According to harmonic transition-state theory on r²SCAN+rVV10//rev-vdW-DF2, the reaction Ir(EtCp)(CO)2* + H* → Ir(CO)2* + EtCpH* on Ir(111) (EtCpH: 1-ethylcyclopentadiene) (remark: the same calculation in rev-vdW-DF2 missed its lab check on barriers; the saddle is only one stage's, and another may be higher; DFT didn't follow the whole path) has a log10 of the site-normalized forward rate constant in s⁻¹ at unit coverages, 200 °C of -4.4, a log10 of the site-normalized forward rate constant in s⁻¹ at unit coverages, 300 °C of -1.5, a log10 of the site-normalized forward rate constant in s⁻¹ at unit coverages, 400 °C of 0.5 and a 300 °C reverse rate constant per site at unit coverages, log10(k/s⁻¹) of 1.3.

According to harmonic transition-state theory on r²SCAN+rVV10//rev-vdW-DF2, CH₂NC(CH₃)NC(a) → CHNC(CH₃)NC(a) + H(a) on the Ru(101̄5) facet (remark: the same calculation in rev-vdW-DF2 missed its lab check on barriers) has a log10 k_f(200 °C) in s⁻¹ of 8.2, a log10 k_f(300 °C) in s⁻¹ of 9.2, a log10 k_f(400 °C) in s⁻¹ of 9.9 and a 300 °C reverse rate constant per site at unit coverages, log10(k/s⁻¹) of 5.9.

According to harmonic transition-state theory on r²SCAN+rVV10//rev-vdW-DF2, CH₃CCHC(CH₃)O* → CH₃CCHCCH₃* + O* on Co/Si-terminated CoSi(100) (remark: the same calculation in rev-vdW-DF2 missed its lab check on barriers; the energy of spin polarization is rev-vdW-DF2's; the slab's lower magnetic state isn't used) has a log10 k_f(200 °C) in s⁻¹ of 6.9, a log10 k_f(300 °C) in s⁻¹ of 8.0, a log10 k_f(400 °C) in s⁻¹ of 8.8 and a 300 °C reverse rate constant per site at unit coverages, log10(k/s⁻¹) of 7.6.

According to harmonic transition-state theory on rev-vdW-DF2, the surface reaction SiI₄(ad) → SiI₃(ad) + I(ad) on the Si termination of tetragonal MoSi₂(112) in the presence of preadsorbed Si (7.3 atoms per nm²) (periodic surface cell of 1.24 square nanometres) (remark: this method missed its lab check on clean surfaces' barriers; the search may have missed a lower arrangement of the layer) has a log10 k_f(200 °C) in s⁻¹ of 9.7, a log10 k_f(300 °C) in s⁻¹ of 10.3, a log10 k_f(400 °C) in s⁻¹ of 10.7 and a log10 of the reactive sticking probability at 300 °C of -0.1.

According to harmonic transition-state theory on optB88-vdW//rev-vdW-DF2, the formation of HCl* and Al* from AlCl* and H* on Cu(111) (remark: the same calculation in rev-vdW-DF2 missed its lab check on barriers; only an estimate, as no saddle converged) has a log10 of the site-normalized forward rate constant in s⁻¹ at unit coverages, 200 °C of -6.3, a log10 of the site-normalized forward rate constant in s⁻¹ at unit coverages, 300 °C of -2.5 and a log10 of the site-normalized forward rate constant in s⁻¹ at unit coverages, 400 °C of 0.2.

According to harmonic transition-state theory on r²SCAN+rVV10//rev-vdW-DF2, the reaction Ru(CH3C(O)CC(CH3)O)(acac)* → Ru(acac)* + CH3C(O)CC(CH3)O* on Al-terminated RuAl(100) (acac: acetylacetonate) (remark: the same calculation in rev-vdW-DF2 missed its lab check on barriers; the barrier may be far too high, as the path may not begin at the reactant's lowest pose) has a log10 k_f(200 °C) in s⁻¹ of -14.2, a log10 k_f(300 °C) in s⁻¹ of -9.1, a log10 k_f(400 °C) in s⁻¹ of -5.6 and a 300 °C reverse rate constant per site at unit coverages, log10(k/s⁻¹) of -4.2.

At the harmonic transition-state theory on rev-vdW-DF2 level, the reaction RhCp(CO)2* → Rh(CO)2* + (Cp)* on Rh(111) precovered with 5.1 O per nm² (1.57 nm² cell) (remark: this method missed its lab check on clean surfaces' barriers; a lower path may have been missed; DFT didn't follow the whole path; may be too fast, as any rise to the separated fragments isn't counted) shows a log10 k_f(200 °C) in s⁻¹ of -0.5, a log10 k_f(300 °C) in s⁻¹ of 1.9, a log10 k_f(400 °C) in s⁻¹ of 3.7 and a log10 of the reactive sticking coefficient at 300 °C, neglecting site blocking by the layer of 0.0.

According to harmonic transition-state theory on optB88-vdW//rev-vdW-DF2, the reaction chd* → cyclo[CH2CHCHCHCHCH]* + H* on Mo(110) precovered with 10.7 H per nm² (1.12 nm² cell, chd: 1,3-cyclohexadiene) (remark: the same calculation in rev-vdW-DF2 missed its lab check on clean surfaces' barriers; may be too fast, as any rise to the separated fragments isn't counted) has a log10 k_f(200 °C) in s⁻¹ of 11.4, a log10 k_f(300 °C) in s⁻¹ of 11.7 and a log10 k_f(400 °C) in s⁻¹ of 11.9.